{"compound": "TiTaN2", "space_group": "I41/amd", "system": "F trapped at a vacancy of Ta, F next to 6 N and 2 Ta and 1 Ti, one Ti atom moved from its own site to a site of Ta", "method": "RPBE on rescaled r2SCAN geometries", "remark": "not checked against measurements; the real crystal is probably full of vacancies, unlike this ideal one; the lone vacancy reconstructs, with one Ti atom moved from its own site to a site of Ta", "binding energy of interstitial fluorine to the vacancy excluding ZPE (positive for attraction) [eV]": 1.50, "zero-point-corrected vacancy binding energy E_bind of interstitial F (ZPE from r2SCAN, positive when binding is favorable) [eV]": 1.51}